Calculated properties

compound  functional  remark  hopping diffusion barrier E_hop along the lowest-barrier direction [eV]  activation barrier for atomic exchange between the adatom and the surface layer [eV]
a single W adatom on Al(111) with In in a quarter of its top layer  RPBE  not checked against measurements; the search for paths was incomplete; a lower route may have been missed; the adatom is metastable, as it's lower once it enters or rearranges the surface; a saddle lies slightly off the traced path; functionals disagree on its spin; the added element's arrangement is assumed  0.763  0.693